First-principles data

PET-OMAD-S (machine-learned potential) run on orthorhombic HfSnTe4 (space group Imma) finished: atomic volume = 31.2 Å3/atom
GGA-PBE run on Pb3HfZr2O9 (space group Cmmm) finished: atomic volume = 14.6 Å3/atom
GGA-PBEsol run on tetragonal MnFeCo3Ni3 (space group P4mm), +3% strain applied along the [001] axis finished: atomic volume = 10.6 Å3/atom
r²SCAN run on Rb2OsBr6 (space group Fm-3m) finished: atomic volume = 32.1 Å3/atom
SevenNet-0+D3(BJ) (machine-learned potential) run on Bi2Te2Se (space group R-3m) finished: atomic volume = 31.7 Å3/atom
PET-OMat-S (machine-learned potential) run on orthorhombic Cu5NiSn2 (space group Amm2), -3% biaxial strain parallel to (010) finished: atomic volume = 13.9 Å3/atom
GGA-PBEsol run on orthorhombic NiVAs2 (space group Pmn21), -0.8% strain applied along the [100] axis finished: atomic volume = 14.3 Å3/atom
GGA-PBEsol run on monoclinic Ge2Bi2SeSTe3 (space group Cm) finished: atomic volume = 29.0 Å3/atom